Simulation summary

Calculations on Na7CaSi8O7N9 (P1, No. 1) with HSE06 yield a calculated energy gap of 4.55 eV.